First-principles data

Crystal; Space group; System; Functional; Remark; Result
HfZrO4 (HZO); Pc, no. 7; nitrogen interstitial defect (N_i), N↑ − N↓ equivalent to 1 μB at q = +4 and 0 μB at q = +3, higher-lying local minimum at q = +4; HISS; "one charge is never the lowest (negative U); from an extrapolated curve; such values missed their lab check"; "lattice relaxation energy in charge state +4, starting from the relaxed structure of charge state +3 1.34 eV; Huang–Rhys S of the final charge state +4 after a vertical transition at the geometry of charge state +3 42"
zinc-blende InP; F-43m; In on P's site, net spin 2 μB at charge 0 and 1 μB at charge -1; DD-r²SCAN; such values missed their lab check; "lattice relaxation energy in charge state 0, starting from the relaxed structure of charge state -1 0.24 eV; Huang–Rhys S of the final charge state 0 after a vertical transition at the geometry of charge state -1 17; 1D effective phonon energy ħΩ, charge 0, 0/-1 CCD 13 meV; lattice relaxation energy in charge state -1, starting from the relaxed structure of charge state 0 0.26 eV; Huang–Rhys S of the final charge state -1 after a vertical transition at the geometry of charge state 0 17; 1D effective phonon energy ħΩ, charge -1, 0/-1 CCD 14 meV"
4H-silicon carbide; -; silicon–fluorine complex (Si_C–F_i), at a hexagonal (h) C lattice site, total spin moment 0 μB in the +1 charge state and 1 μB in the 0 charge state, a metastable rather than ground state in the +1 charge state; DD-r²SCAN; "one charge is never the lowest (negative U); such values missed their lab check"; lattice relaxation energy in charge state +1, starting from the relaxed structure of charge state 0 1.54 eV
alpha-quartz germanium dioxide; P3121, no. 152; aluminum-for-germanium substitution (Al_Ge), M_tot = 1 μ_B at q = 0, M_tot = 0 μ_B at q = -1; r2SCAN; "from an extrapolated curve; such values missed their lab check"; "lattice relaxation energy in charge state 0, starting from the relaxed structure of charge state -1 0.54 eV; Huang–Rhys S of the final charge state 0 after a vertical transition at the geometry of charge state -1 13"
α-As2Te3; C2/m; interstitial C; r²SCAN+rVV10 with HSE06 band edges; "a lower state may be missing; unreliable, as a larger cell changes the relaxation energy greatly; this method missed its lab check on levels"; "E_rel (e⁻ capture at q = -1) 0.26 eV; avg. phonon energy (e⁻ capture at q = -1) 20 meV"
A-type lanthanum oxide; -; nickel-for-lanthanum substitution (Ni_La), M_tot = 3 μ_B at q = 0, M_tot = 2 μ_B at q = -1; DD-r²SCAN; such values missed their lab check; "lattice relaxation energy in charge state 0, starting from the relaxed structure of charge state -1 1.38 eV; Huang–Rhys S of the final charge state 0 after a vertical transition at the geometry of charge state -1 29; 1D effective phonon energy ħΩ, charge 0, 0/-1 CCD 44 meV; lattice relaxation energy in charge state -1, starting from the relaxed structure of charge state 0 1.42 eV; Huang–Rhys S of the final charge state -1 after a vertical transition at the geometry of charge state 0 33; 1D effective phonon energy ħΩ, charge -1, 0/-1 CCD 39 meV"
ZB gallium arsenide; -; fluorine-for-arsenic substitution (F_As), M_tot = 1 μ_B at q = +1, M_tot = 0 μ_B at q = 0; HISS; "one charge is never the lowest (negative U); it has rearranged away from the named sites; such values missed their lab check"; lattice relaxation energy in charge state 0, starting from the relaxed structure of charge state +1 0.84 eV
hexagonal gallium nitride; -; iron–vacancy complex (Fe_Ga–v_N), N↑ − N↓ equivalent to 5 μB at q = +3 and 4 μB at q = +2, higher-lying local minimum at q = +2; r2SCAN; "one charge would lose its carrier to a band; from an extrapolated curve; such values missed their lab check"; "lattice relaxation energy in charge state +3, starting from the relaxed structure of charge state +2 0.69 eV; Huang–Rhys S of the final charge state +3 after a vertical transition at the geometry of charge state +2 32"
α-alumina; R-3c, no. 167; carbon–vacancy complex (C_Al–v_O), N↑ − N↓ equivalent to 0 μB at q = +1 and 1 μB at q = 0, higher-lying local minimum at q = 0; HSE06; "one charge is never the lowest (negative U); such values missed their lab check"; "lattice relaxation energy in charge state +1, starting from the relaxed structure of charge state 0 1.66 eV; Huang–Rhys S of the final charge state +1 after a vertical transition at the geometry of charge state 0 20; 1D effective phonon energy ħΩ, charge +1, +1/0 CCD 76 meV; lattice relaxation energy in charge state 0, starting from the relaxed structure of charge state +1 1.57 eV; Huang–Rhys S of the final charge state 0 after a vertical transition at the geometry of charge state +1 21; 1D effective phonon energy ħΩ, charge 0, +1/0 CCD 66 meV"
silicon-I; -; carbon–nitrogen complex (C_Si–N_i), M_tot = 1 μ_B at q = 0, M_tot = 0 μ_B at q = -1; DD-r²SCAN; such values missed their lab check; "lattice relaxation energy in charge state 0, starting from the relaxed structure of charge state -1 0.17 eV; Huang–Rhys S of the final charge state 0 after a vertical transition at the geometry of charge state -1 5.7; 1D effective phonon energy ħΩ, charge 0, 0/-1 CCD 30 meV; lattice relaxation energy in charge state -1, starting from the relaxed structure of charge state 0 0.15 eV; Huang–Rhys S of the final charge state -1 after a vertical transition at the geometry of charge state 0 4.8; 1D effective phonon energy ħΩ, charge -1, 0/-1 CCD 32 meV"
m-zirconia; -; strontium-for-zirconium substitution (Sr_Zr), M_tot = 1 μ_B at q = +1, M_tot = 0 μ_B at q = 0; DD-r²SCAN; "the same atoms are lower as another defect; from an extrapolated curve; such values missed their lab check"; "lattice relaxation energy in charge state +1, starting from the relaxed structure of charge state 0 1.30 eV; Huang–Rhys S of the final charge state +1 after a vertical transition at the geometry of charge state 0 36"
β-silicon nitride; -; phosphorus–vacancy complex (P_Si–v_N), 3-fold Si-coordinated N site, mean distance 1.74 Å, total magnetic moment 0 μB for q = +2 and 1 μB for q = +1; DD-r²SCAN; "one charge is never the lowest (negative U); such values missed their lab check"; "lattice relaxation energy in charge state +2, starting from the relaxed structure of charge state +1 1.96 eV; lattice relaxation energy in charge state +1, starting from the relaxed structure of charge state +2 1.02 eV"
alpha-quartz silica; -; boron–germanium complex (B_Si–Ge_Si), N↑ − N↓ equivalent to 1 μB at q = -2 and 0 μB at q = -3, higher-lying local minimum at q = -3; HISS; "one charge is never the lowest (negative U); the pair isn't bound at some charges; an unsure charge correction; such values missed their lab check"; "lattice relaxation energy in charge state -2, starting from the relaxed structure of charge state -3 2.14 eV; lattice relaxation energy in charge state -3, starting from the relaxed structure of charge state -2 2.62 eV"
zinc-blende ZnS; F-43m; Pb on Zn's site, net spin 0 μB at charge +2 and 1 μB at charge +1; r2SCAN; such values missed their lab check; "lattice relaxation energy in charge state +2, starting from the relaxed structure of charge state +1 0.39 eV; Huang–Rhys S of the final charge state +2 after a vertical transition at the geometry of charge state +1 13; 1D effective phonon energy ħΩ, charge +2, +2/+1 CCD 29 meV; lattice relaxation energy in charge state +1, starting from the relaxed structure of charge state +2 0.50 eV; Huang–Rhys S of the final charge state +1 after a vertical transition at the geometry of charge state +2 16; 1D effective phonon energy ħΩ, charge +1, +2/+1 CCD 30 meV"
zinc-blende GaP; F-43m; Si on P's site, net spin 1 μB at charge 0 and 0 μB at charge -1; DD-r²SCAN; "from an extrapolated curve; such values missed their lab check"; "lattice relaxation energy in charge state 0, starting from the relaxed structure of charge state -1 0.07 eV; Huang–Rhys S of the final charge state 0 after a vertical transition at the geometry of charge state -1 3.0"
tetragonal strontium titanate; -; missing titanium atom (v_Ti), N↑ − N↓ equivalent to 1 μB at q = -1 and 0 μB at q = -2, higher-lying local minimum at q = -2; DD-r²SCAN; "one charge is never the lowest (negative U); depends on the cell's size; may include a distortion of the host itself; such values missed their lab check"; "lattice relaxation energy in charge state -1, starting from the relaxed structure of charge state -2 1.43 eV; Huang–Rhys S of the final charge state -1 after a vertical transition at the geometry of charge state -2 37; 1D effective phonon energy ħΩ, charge -1, -1/-2 CCD 33 meV; lattice relaxation energy in charge state -2, starting from the relaxed structure of charge state -1 1.54 eV; Huang–Rhys S of the final charge state -2 after a vertical transition at the geometry of charge state -1 38; 1D effective phonon energy ħΩ, charge -2, -1/-2 CCD 36 meV"